DFT results

[ωB97M-V//r2SCAN+rVV10] O3 adsorption complex on hydroxylated m-ZrO2(-111) (2.3 terminal OH/nm², 2.3 bridging OH/nm², 2.3 H2O/nm²), associative (non-dissociative) adsorption at 0.75 nm⁻² (remark: not checked against measurements): ΔE_ads (negative means binding) = -0.43 eV
[RPBE//rev-vdW-DF2] CH3CH2I adsorbed on Ru(0001) precovered with 2.0 CH2CHCHCH2 per nm², 1.02 nm² cell (remark: the same calculation in rev-vdW-DF2 missed its lab check on clean surfaces): binding energy to the surface (negative if bound) = -0.12 eV, change in adsorption energy relative to the clean surface (positive = weaker binding) = 0.33 eV
[ωB97M-V//r2SCAN+rVV10] SiH2(NHtBu)2 adsorbed on GaN(0001), with NH2 on three in four of the top Ga atoms and NH3 on the rest, coverage 0.95 per nm², intact (remark: not checked against measurements; the slab has an unscreened polarization field): ΔE_ads (negative means binding) = -0.86 eV
[rev-vdW-DF2] HCOOH on Ir(211) in the presence of preadsorbed EtCp (1.6 ligands/nm²), 1.82 nm² of surface per periodic cell (remark: this method missed its lab check on clean surfaces): binding energy to the surface (negative if bound) = -1.09 eV
[r2SCAN+rVV10//rev-vdW-DF2] NO adsorbed on Mo(110) precovered with 1.1 PhMe per nm², 1.75 nm² of surface per periodic cell (remark: the same calculation in rev-vdW-DF2 missed its lab check on clean surfaces): binding energy to the surface (negative if bound) = -4.01 eV
[rev-vdW-DF2] Si2Cl6 on Ni/Si-terminated NiSi(111) with 5.2 preadsorbed Cl atoms/nm², 1.16 nm² of surface per periodic cell (remark: this method missed its lab check on clean surfaces): binding energy to the surface (negative if bound) = -0.47 eV, change in adsorption energy relative to the clean surface (positive = weaker binding) = 0.07 eV
[ωB97M-V//r2SCAN+rVV10] PH3 adsorbed on a bare amorphous HfO2 slab, associative (non-dissociative) adsorption at 0.84 nm⁻² (remark: not checked against measurements; one small patch, and a learned potential made the glass): ΔE_ads (negative means binding) = -1.11 eV
[rev-vdW-DF2//r2SCAN+rVV10] iPrOH adsorbed on Si(111), with one Cl on each top Si atom, associative (non-dissociative) adsorption at 0.87 nm⁻² (remark: not checked against measurements): ΔE_ads (negative means binding) = -0.24 eV
[RPBE//rev-vdW-DF2] Cl* on Si-terminated IrSi(011) (b < a < c) pre-covered with 19.1 Ir nm⁻², 1.57 nm² of surface per periodic cell (remark: the same calculation in rev-vdW-DF2 missed its lab check on clean surfaces): binding energy to the surface (negative if bound) = -2.84 eV, change in adsorption energy relative to the clean surface (positive = weaker binding) = 0.46 eV
[optB88-vdW//rev-vdW-DF2] HCHO adsorbed on the Si/Ti termination of Ti5Si3(0001) (remark: the same calculation in rev-vdW-DF2 missed its lab check; the program warned about an electronic state): binding energy to the surface (negative if bound) = -3.16 eV, formation energy (gas-phase references: CH4, H2O, H2) = -0.89 eV
[optB88-vdW//rev-vdW-DF2] Ni(CH2CHCH2)2_ad on the mixed Al–Ni termination of NiAl(110) already covered by Ni adatoms at an areal density of 22.4 nm⁻², 0.94 nm² of surface per periodic cell (remark: the same calculation in rev-vdW-DF2 missed its lab check on clean surfaces; the surface itself rearranges; the layer rearranges into a higher form than its reference, and a lower one may exist; an adsorbed state may be short-lived): binding energy to the surface (negative if bound) = -3.48 eV
[optB88-vdW//rev-vdW-DF2] SiI2 adsorbate on Si-terminated Mo3Si(110) bearing 14.8 N atoms nm⁻², 1.35 nm² of surface per periodic cell (remark: the same calculation in rev-vdW-DF2 missed its lab check on clean surfaces; the surface itself rearranges; the layer rearranges into a lower form than its reference; the layer has a lower arrangement that the search missed; may include a further rebuilding of the surface): binding energy to the surface (negative if bound) = -0.55 eV
[ωB97M-V//r2SCAN+rVV10] SiMe3Cl adsorbed on α-quartz SiO2(0001) with 9.7 F per nm², associative (non-dissociative) adsorption at 0.70 nm⁻² (remark: not checked against measurements): ΔE_ads (negative means binding) = -0.33 eV
[rev-vdW-DF2//r2SCAN+rVV10] SiF4 + clean bixbyite In2O3(111) system, associative (non-dissociative) adsorption at 0.56 nm⁻² (remark: not checked against measurements; at best metastable, as a reacted form is lower in r2SCAN+rVV10): ΔE_ads (negative means binding) = -1.04 eV
[optB88-vdW//rev-vdW-DF2] Si2Cl6 adsorbed on Si-terminated PtSi(011) (axes b < a < c) precovered with 3.8 CH2CHCH2 per nm², 1.58 nm² of surface per periodic cell (remark: the same calculation in rev-vdW-DF2 missed its lab check on clean surfaces): binding energy to the surface (negative if bound) = -0.86 eV, change in adsorption energy relative to the clean surface (positive = weaker binding) = -0.19 eV
[optB88-vdW//rev-vdW-DF2] SiH2I2/NbSi2(10-12) (Si termination, CH3 precoverage 7.8 nm⁻²), 1.53 nm² of surface per periodic cell (remark: the same calculation in rev-vdW-DF2 missed its lab check on clean surfaces; the surface itself rearranges; an adsorbed state may be short-lived; it may split as it lands; may include a further rebuilding of the surface): binding energy to the surface (negative if bound) = -0.57 eV